Crystal; Symmetry; System; Theory; Remark; Theoretical Eg [eV]
As2Ga2S3Te3; #160; in the Sb2Ga2S3Te3 lattice; vdW-DF-cx; doubtful: the gap is so narrow that the bands may be crossed or inverted; 0.06